[PBEsol on r2SCAN geometries] RuSi (Pm-3m), Ga substituting for Si, chemical potentials bounded by the elemental phases or spontaneous vacancy formation, competing compounds not considered (remark: not checked against measurements; may not be converged with the cell's size): Ga impurity formation energy in the Ru-rich limit, referenced to bulk Ga = -0.56 eV, Ga impurity formation energy in the Si-rich limit, referenced to bulk Ga = 0.36 eV
[r2SCAN+rVV10] SiO2(101) (α-cristobalite, 4.9 single silanols/nm²), band of the antisymmetric deformation of CH3 bonded to Si (6 modes per cell) at the reacting site before the step O-SiMe3* + ZrCp(NMe2)3 → O-Zr(C5H5)(NMe2)2* + SiMe3(NMe2) (earlier: SiMe3(NMe2) binds at O-H and loses NMe2 as HNMe2), cell area 1.6 nm² (remark: not checked against measurements): infrared intensity per cell for polarization perpendicular to the surface = 8.4 km/mol
[r2SCAN ΔSCF on r2SCAN+rVV10 geometries] bare, unpassivated (100) TiN, surface Ti atom (bonded to 5 N, and to Br of the adsorbate; level with the adsorbate-free surface's top heavy atom) beside adsorbed atomic Br, 0.86 nm⁻² coverage (remark: its lab check passed, but had no case like this; its calibration, in a metal, may not carry over): EB(Ti 2p3/2) (EF = 0, calibrated to one experimental line) = 455.17 eV
[rev-vdW-DF2] SiH4 adsorbed on Si-terminated tetragonal WSi2(112) precovered with 18.5 W per nm², 1.24 nm² cell (remark: an adsorbed state may be short-lived; it may split as it lands; the layer is metastable): Bader charge on the adsorbate (net) = -0.59 e, work function shift upon adsorption = 0.14 eV, largest harmonic frequency of the adsorbed species = 2118 cm^-1
[LAK on r2SCAN geometries] amorphous gallium-zinc oxide (1:1 Ga:Zn), O atom (bonded to 2 Ga and 1 Zn at 1.79 to 2.11 Å), quenched, defect-free, sample ID 5 (remark: such values missed their lab check; a learned potential made the glass): ¹⁷O C_Q = 5.33 MHz
[r2SCAN+rVV10] bare bixbyite-type Y2O3(111), reaction Y(OCH3)3* + 3 H* (on O) → Y vacancy holding 3 H + Y(OCH3)3(g) at a top Y atom (originally bonded to 5 O), 1.94 nm² surface cell (remark: not checked against measurements): energy cost of releasing the etch product from the surface into the gas phase = 7.55 eV
[r2SCAN+rVV10] Sr:Hf0.5Zr0.5O2 in the antipolar Pbca phase, 3.12 cation% Sr, with compensating V_O on 1.56% of O sites, in-plane cell vectors of the polar phase's (001) plane scaled by 0% biaxial strain, own orientation of lowest energy, one special quasi-random Zr16Hf15SrO63 cell: effective coordination number of oxygen = 3.4, average bond distance of O to its bonded neighbors = 2.140 angstrom
[DFT (LDA)] anatase TiO2 with 1 Nd for Ti and 1 Ta for Ti in 16 formula units, lowest arrangement found, stress-free (remark: the same calculation in r2SCAN+rVV10 missed its lab check; the rutile cell is partly reconstructed; the rutile cell can't hold a distortion that may lower it; these methods wrongly put other TiO2 phases below rutile): energy relative to rutile = -20.3 meV per formula unit
[HSE06 (partly with r2SCAN force constants) + T-matrix and Boltzmann transport] monoclinic ZrO2 (P21/c), Sn substituting for Zr, neutral defects, 1 × 10²⁰ cm⁻³, directionally averaged (remark: the same calculation in r2SCAN missed its lab check; the host's anharmonic force constants fit less well than usual): phonon thermal conductivity degradation (T = 300 K) = 9.8 %, increase in thermal resistivity at room temperature = 10 m K/kW
[harmonic transition-state theory on r2SCAN+rVV10//rev-vdW-DF2] reaction Co(acac)3* → Co(CH3C(O)CHC(CH2)O)(acac)2* + H* on Co/Si-terminated CoSi(100) precovered with 2.6 CH3 per nm², 1.56 nm² cell, acac: acetylacetonate (remark: the same calculation in rev-vdW-DF2 missed its lab check on clean surfaces' barriers; any barrier to entering the layer is left out; the slab's lower magnetic state isn't used; may be too fast, as any rise to the separated fragments isn't counted): base-10 logarithm of the reaction probability per incident gas molecule at 300 °C, if not blocked by the layer = 0.0
[DFT-r2SCAN] zinc-blende InP (F-43m), P on In's site next to P on In's site, charge +2, Cs symmetry, atom: the defect's P with the longer distance to its nearest P, with 4 P as neighbours (remark: the defect has a further local mode, which wasn't calculated; further local modes may be missing; may depend on the cell's size and k-points): ωE (stiffest axis, all other atoms clamped) = 309 cm^-1, second-highest vibrational wavenumber from the single-atom partial Hessian (all other atoms frozen) = 290 cm^-1, ν̃_E (softest axis, all other atoms fixed) = 249 cm^-1
[DFT-PBEsol] clean Si(111)-2×2 with adatoms, band of the rock of GeH3 bonded to Si (mixed with the motion of the slab's own bonds; 4 modes per cell) at the reacting site after the step Ge2H6(g) → GeH3* + GeH3* (at an adatom and the nearest rest atom (bare Si and bare Si)), 1.5 nm² cell (remark: not checked against measurements; the product may have lower forms; rough, from few k-points): absolute IR intensity A per cell (E ∥ surface, both directions summed) = 14 km/mol
[HSE06 ΔSCF on r2SCAN+rVV10 geometries] GaAs(110), with one OH on each top Ga and one H on each top As, Al atom (in C2H6Al; bonded to 2 C, and to 2 O of the surface) of the adsorbed product of the step O-H* + AlMe3 → O-AlMe2* + CH4, coverage 0.74 per nm² (remark: its lab check passed, but had no case like this; the surface is metastable, as it has a lower form; its calibration, in a metal, may not carry over; the product may have lower forms): BE(Al 2p3/2) relative to E_vac of the surface prior to adsorption (single-line experimental calibration) = 77.08 eV
[r2SCAN+rVV10] Au(100) slab, initially bare, with H surface coverage of 23.8 atoms per square nanometre, reaction 1/2 H2(g) → H(surface), 1.34 nm² surface cell (remark: this method missed its lab check; a rebuilt layer, which a real surface needn't reach): cumulative average reaction energy up to this coverage, starting from zero = 0.25 eV, mean energy change of the reaction on going from 17.8 nm⁻² to this coverage = 0.48 eV
[transition-state theory with Eckart tunneling on ωB97M-V//ωB97X-D3(BJ)] vapor-phase SiCl2 insertion into a bond of Ti(CH3)Cl3 producing Ti(SiCl2CH3)Cl3 (remark: this method missed its lab check on rates; may be far slower at low pressure): base-10 logarithm of the high-pressure-limit probability of reaction per collision at 100 °C = -5.3, base-10 logarithm of the high-pressure-limit probability of reaction per collision at 200 °C = -5.3, base-10 logarithm of the high-pressure-limit probability of reaction per collision at 300 °C = -5.3, base-10 logarithm of the high-pressure-limit probability of reaction per collision at 400 °C = -5.3
[r2SCAN+rVV10] isolated nickel adatom on the (100) surface of copper subjected to 3% tensile biaxial strain (remark: this method missed its lab check on metal adatoms): adsorption energy relative to the free atom (negative = bound) = -3.493 eV
[HSE06 on r2SCAN geometries] non-crystalline In–Ga–Zn oxide with [In]:[Ga]:[Zn] = 1:1:4, O atom (bonded to 1 In, 1 Ga and 1 Zn; 2.79 Å from the defect) at interstitial H (charge -1; as a hydroxyl; nearest metals Ga at 2.5 Å, Zn at 2.6 Å, Zn at 2.6 Å, Zn at 2.9 Å and Ga at 2.9 Å) (remark: such values missed their lab check; a learned potential made the glass; it may ionize in a larger cell; metals trap two of the electrons, and in HSE06 such forms are almost never as stable as charge +1; the sign means little, as η is near 1): ¹⁷O C_Q = 3.64 MHz
[rev-vdW-DF2] Al(CH3)2Cl* → Al(CH3)2* + Cl* on Al/Ni-terminated NiAl(110) with 3.7 Cp/nm² preadsorbed, surface cell area 1.64 nm² (remark: this method missed its lab check on clean surfaces' barriers; only an estimate, as no saddle converged; it binds differently on the clean surface; the clean surface's cell may differ in width): change in apparent activation energy relative to the clean surface, both measured from the gas phase = 1.37 eV
[ωB97M-V//ωB97X-D3(BJ)] abstraction Al(C2H5)3(g) + CF3(g) → Al(C2H4)(C2H5)2(g) + CHF3(g) (remark: this method missed its lab check on activation energies): enthalpy of activation at 298 K (doublet pathway, from separated reactants) = 7.2 kJ/mol
[ωB97X-D3(BJ)] the product complex of the gas-phase ligand exchange MoOF4 + Al(N(CH3)2)3 → MoO(N(CH3)2)F3 + Al(N(CH3)2)2F, singlet: molybdenum–fluorine distance for the bond that the reaction cleaves = 4.22 angstrom, Mayer bond order of the Mo–F bond broken in the reaction = 0.00, aluminum–nitrogen distance for the bond that the reaction cleaves = 1.96 angstrom, Mayer bond order of the Al–N bond broken in the reaction = 0.57, Mo-N bond distance (bond that forms during the reaction) = 2.14 angstrom, Mayer bond order (MBO) of the Mo–N bond created during the reaction = 0.69
[rev-vdW-DF2//r2SCAN+rVV10] α-AlF3(11-20), ligand transfer F* + SiHCl(CH3)2 → Cl* + SiHF(CH3)2, which hands Cl to a top Al atom (originally bonded to 5 F), 1.39 nm² cell (remark: not checked against measurements; the ligand ends on another atom): reaction energy from the most stable bound state found to the separated products = 1.24 eV
[LAK on r2SCAN geometries] amorphous Ga-Zn oxide (Ga:Zn = 1:2), O atom (bonded to 2 Ga and 1 Zn; 3.73 Å from the defect) at an O vacancy holding one H (charge -1; as H on metal; the missing O was bonded to 1 Ga and 3 Zn; nearest metals Ga at 1.7 Å, Zn at 1.9 Å, Zn at 2.1 Å, Zn at 2.3 Å and Ga at 3.5 Å) (remark: such values missed their lab check; a learned potential made the glass; metals trap two of the electrons, and in HSE06 such forms are almost never as stable as charge +1): ¹⁷O C_Q = 5.61 MHz
[G0W0@ωB97X-D3(BJ)//ωB97X-D3(BJ)] gaseous SiCl2Br2, name: dibromodichlorosilane: vertical ionization energy from occupied level 7 (counted from the HOMO, degenerate levels as one) = 14.8 eV, vertical ionization energy from occupied level 8 (counted from the HOMO, degenerate levels as one) = 15.1 eV, vertical ionization energy from occupied level 9 (counted from the HOMO, degenerate levels as one) = 17.9 eV
[DFT-r2SCAN] rutile TiO2, Ni substituting for Ti, net magnetization 1 μB (q = -1), 2 μB (q = -2) (remark: depends on the cell's size): total mass-weighted distortion ΔQ (-1/-2) = 1.74 amu^½ Å, largest shift in atomic position between the relaxed -1 and -2 charge states = 0.12 angstrom
[HSE06 on r2SCAN geometries] ordered In0.5Ga0.5As, primary knock-on arsenic atom, CuAu-ordered zinc blende lattice, site with 2 Ga and 2 In neighbours, 144-atom simulation cell at 0 K, 11.9 eV recoil launched about 3° from [-1-1-1] and 2° from the nearest bond direction, its line passing 0.1 Å from the In atom 2.6 Å in front, single trajectory (remark: not checked against measurements): maximum potential energy along the trajectory relative to the perfect crystal = 9.95 eV
[DFT-r2SCAN] RhSi (Pnma), Ga substituting for Si, chemical potentials bounded by the elemental phases or spontaneous vacancy formation, competing compounds not considered (remark: not checked against measurements): Ga impurity formation energy in the Rh-rich limit, referenced to bulk Ga = -1.07 eV, Ga impurity formation energy in the Si-rich limit, referenced to bulk Ga = 0.62 eV
[DFT-PBEsol] otherwise clean Si0.25Ge0.75(001)-2×1, band of the Si-H stretch of SiH bonded to two Ge and Si (one mode per cell) at the reacting site before the step Cl* + H* → HCl(g) (at neighbouring atoms of two dimers in one row (Si-Cl and Si-H)), cell area 2.5 nm²: ω_harm = 2103 cm^-1
[PBE0-D3(BJ)//ωB97X-D3(BJ)] reactant complex of the gas-phase ligand exchange MoO2F2 + Al(N(CH3)2)3 → MoO2(N(CH3)2)F + Al(N(CH3)2)2F, 2S+1 = 1 (remark: not checked against measurements): ΔH_298 with respect to the isolated reactants = -156.7 kJ/mol
[r2SCAN + SOC] Pd2In (Pnma) (remark: not checked against measurements): λe-ph = 0.265, a-axis transport EPC constant = 0.284, λtr (∥ b) = 0.251, transport EPC constant λtr (c axis) = 0.270, ωln (log-averaged phonon frequency) = 10.9 meV
[r2SCAN-D4/SMD//B3LYP-D4] oxidation of the Ge-Ge bond in the Ge(GeH3)2(OH)-GeH3 cluster (a model for germanium) by H2O2 in the presence of HF in aqueous medium, stepwise oxidation mechanism, with 3 additional explicit waters, etchant as a preformed complex at 1 M (remark: this method missed its lab check): complexation free energy at 25 °C (reactant complex minus separated reactants) = 9.9 kJ/mol, relative Gibbs energy of the intermediate adduct (25 °C, separated reactants taken as zero) = 29.7 kJ/mol, relative Gibbs energy of TS2 at 25 °C (forming Ge-O, breaking Ge-Ge and O-O, transferring H, separated reactants = 0) = 98.8 kJ/mol, G(product complex) − G(separated reactants) at 25 °C = -359.8 kJ/mol
[r2SCAN-D4//ωB97X-D3(BJ)] gaseous SePh2, name: diphenylselenium (remark: not checked against measurements): IE_v = 7.43 eV, adiabatic IE = 7.28 eV
[r2SCAN-D4//ωB97X-D3(BJ)] gas-phase dissociative electron attachment e⁻ + GaCl2(hfac) → GaCl(hfac) + Cl⁻, hfac: hexafluoroacetylacetonato (remark: not checked against measurements): Eth (thermochemical, 0 K) = 0.76 eV